First-principles data

At the EAM (force field) level, TiW4 [I4/m] shows a softest optical mode frequency at q = 0 (negative if unstable) of 127.4 cm-1.
At the PET-OMat-S (machine-learned potential) level, Fe4CoPd3 [P4/mmm] shows a softest optical mode frequency at q = 0 (negative if unstable) of 66.34 cm-1.
According to PBEsol, Hf5Fe4Ga [P4/mmm] has a softest optical mode frequency at q = 0 (negative if unstable) of 43.04 cm-1.
According to PBEsol, Sc2PdCu2 [I4/mmm] has a softest optical mode frequency at q = 0 (negative if unstable) of 114.7 cm-1.
According to SevenNet-l3i5 (machine-learned potential), MgAg2SnS4 [P-42m] has a softest optical mode frequency at q = 0 (negative if unstable) of 34.52 cm-1.
According to PET-OMat-S (machine-learned potential), CrFe5Pd2 [I4/mmm] has a softest optical mode frequency at q = 0 (negative if unstable) of 107.2 cm-1.
According to PBEsol, MgCd2Zn2O5 [P1] (remark: doubtful: it relaxed to a cell whose proportions differ from the given one's by over 8%) has a softest optical mode frequency at q = 0 (negative if unstable) of 54.44 cm-1.
According to EAM (force field), mu-Ta7Ni6 has a softest optical mode frequency at q = 0 (negative if unstable) of 31.92 cm-1.
At the PET-OMat-S (machine-learned potential) level, Al2Co3 [R-3m] shows a softest optical mode frequency at q = 0 (negative if unstable) of 184.7 cm-1.
According to r²SCAN, PbSn2S3 [P-3m1] (on the lattice of PbSn2Se3) has a softest optical mode frequency at q = 0 (negative if unstable) of -112.8 cm-1.
According to PET-MAD-S 1.6 (machine-learned potential), AgBiF4 [Pmn21] has a softest optical mode frequency at q = 0 (negative if unstable) of 28.35 cm-1.
According to PET-OMat-S (machine-learned potential), W3GaC2 [P63/mmc] has a softest optical mode frequency at q = 0 (negative if unstable) of 39.40 cm-1.
According to PBEsol, C15 PuNi2 [Fd-3m] has a softest optical mode frequency at q = 0 (negative if unstable) of 92.92 cm-1.
According to HSE06+D3(BJ), C6H2F4O2 [P21/c] ((010) biaxial strain, ε = +1%) has a softest optical mode frequency at q = 0 (negative if unstable) of 33.43 cm-1.
According to SevenNet-0 (machine-learned potential), ScHfAu4Si2 [Amm2] (remark: doubtful: it relaxed to a cell whose proportions differ from the given one's by over 8%) has a softest optical mode frequency at q = 0 (negative if unstable) of 37.51 cm-1.
According to MACE-MPA-0 (machine-learned potential), Tl4SeS [R-3m] has a softest optical mode frequency at q = 0 (negative if unstable) of 10.58 cm-1.
According to PBEsol, NiCo6In [P4/mmm] has a softest optical mode frequency at q = 0 (negative if unstable) of 84.22 cm-1.
According to PBEsol, a sheet of TiSSe (+2% uniaxial strain in its plane, at right angles to a shortest lattice vector) has a softest optical mode frequency at q = 0 (negative if unstable) of 139.1 cm-1.
According to SevenNet-0 (machine-learned potential), Na3Mn2BiO6 [C2] has a softest optical mode frequency at q = 0 (negative if unstable) of 67.62 cm-1.
According to SevenNet-l3i5 (machine-learned potential), RhAu4 [Immm] has a softest optical mode frequency at q = 0 (negative if unstable) of 44.57 cm-1.
At the MACE-MPA-0 (machine-learned potential) level, LaCoGaSi [Cmcm] shows a softest optical mode frequency at q = 0 (negative if unstable) of -68.22 cm-1.
At the PBEsol level, HfZrO2Se2 [Pmm2] (under an applied pressure of 8 GPa) shows a softest optical mode frequency at q = 0 (negative if unstable) of 58.79 cm-1.
According to MACE-MPA-0 (machine-learned potential), Sr2LuFeO6 [Fm-3m] (remark: not the ground state) has a softest optical mode frequency at q = 0 (negative if unstable) of -122.6 cm-1.
According to r²SCAN, Ag3In2 [P-3m1] has a softest optical mode frequency at q = 0 (negative if unstable) of 51.59 cm-1.